Computed values

[r2SCAN ΔSCF on r2SCAN+rVV10 geometries] bare Pt(111), surface Pt atom (bonded to 9 Pt, and to C of the adsorbate; 0.2 Å above the adsorbate-free surface's top heavy atom) beside the adsorbed product of the step GaMe3 → GaMe2* + Me*, coverage 0.94 per nm² (remark: its lab check passed, but had no case like this; the program warned about the relaxation's electronic state; the product may have lower forms): BE(Pt 4f7/2) relative to the Fermi edge with single-line experimental calibration = 71.53 eV, Pt 4f7/2 BE shift from the substrate signal = 0.47 eV, Pt 4f7/2 core-level shift excluding final-state screening, relative to the same line of the substrate = -0.01 eV, ΔBE_final(Pt 4f7/2) vs. substrate peak = 0.48 eV